Calculated properties

Crystal	Theory	Remark	Atomic adsorption energy with respect to the isolated atom (negative means binding) [eV]
a single Ir adatom on one layer of pseudomorphic Ir on Cu(111)	RPBE	the same calculation in r2SCAN+rVV10 missed its lab check on metal adatoms; the adatom is partly embedded, or the surface buckles under it; the added element's arrangement is assumed	-4.884
a single Ta adatom on Ru(0001)	RPBE	the same calculation in r2SCAN+rVV10 missed its lab check on metal adatoms	-7.211